We ran HSE06 hybrid DFT on VS3 [P21/m] and found that its theoretical smallest direct gap is 1.84 eV.
We ran HSE06 hybrid DFT on CdSrSiSe4 [Ama2] and found that its theoretical smallest direct gap is 3.06 eV and its density is 4.63 g cm⁻³.